First-principles data

When the (1 0 0) facet of AlIn2PSb2 (No. 119) (6.6 Å film) is calculated with r2SCAN+D4, the theoretical band gap is 0.31 eV.